First-principles data

We ran Boltzmann equation in r²SCAN+rVV10 on orthorhombic MgCd2Se3 (Imm2) and found that its ratio of coherence conductivity κ_c to total lattice thermal conductivity κ_L at 300 K (BTE with the r2SCAN functional) is 1.63 %, its lattice thermal conductivity anisotropy ratio κ_max/κ_min at 300 K (BTE, r2SCAN) is 1.35, its lattice contribution to the thermal conductivity along the least conducting axis at 300 K, calculated by solving the BTE with the r²SCAN functional is 4.18 W/(m·K), its r2SCAN BTE mode-averaged phonon linewidth normalized by frequency at 300 K is 1.76 % and its mean phonon thermal conductivity κ_ph at 300 K calculated using r2SCAN with van der Waals corrections is 4.94 W/(m·K).

We ran r2SCAN meta-GGA on trigonal Dy2Rh12As7 (P-3) (remark: 4f levels left out) and found that its calculated band gap E_g is 0.0 eV.